Computed values

crystal & symmetry & case & functional & remark & result \\
\hline
ZrTiAg & - & (100) film, about 9 Å thick, with Li for the outermost Ag & DFT (LDA) & - & electron work function 2.77 eV \\
monoclinic Y$_{7}$ScO$_{12}$ & Pm & - & DFT-PBEsol & doubtful: the cell and its end members may not have kept one structure & formation energy referenced to the Pnma phases of Sc$_{2}$O$_{3}$ and Y$_{2}$O$_{3}$ 25.59 meV/atom \\
trigonal Pd$_{2}$BiTe$_{3}$ & P$\bar{3}$m1 & iodine at the tellurium position, 1 in 18 & AM05 & doubtful: it includes the strain energy of another functional's geometry & substitutional energy 0.43 eV \\
Ir$_{2}$In$_{3}$ & - & (0001) slab, about 11 Å thick & DFT (LDA) & - & near-Fermi-level density of states (DOS, window half-width ≈ 0.2 eV) 0.552 states/eV per atom \\
monoclinic TiMo$_{8}$ & C2/m & - & TASK & - & near-Fermi-level density of states (DOS, window half-width ≈ 0.2 eV) 0.509 states/eV per atom \\
rhombohedral Ba$_{2}$La$_{2}$CoTe$_{2}$O$_{12}$ & R$\bar{3}$ & - & DFT-HSE06 & - & G$_{H}$ 50.65 GPa; isotropic Young's modulus in the Voigt–Reuss–Hill (VRH) scheme 130.7 GPa; stiffness matrix element C11 199.5 GPa; stiffness matrix element C12 88.95 GPa; stiffness matrix element C13 56.22 GPa; stiffness matrix element C33 149.7 GPa \\
tetragonal FeNi$_{4}$Zn$_{3}$ & P4/mmm & - & DFT-HSE06 & doubtful: it relaxed to a cell whose proportions differ from the given one's by over 8% & bulk modulus 143 GPa \\
Hf2V3Rh & R-3m & neutral Rh-on-Hf antisite, 24-atom cell, from the pure elements & DFT-HSE06 & doubtful: it includes the strain energy of another functional's geometry & energy of formation 0.88 eV \\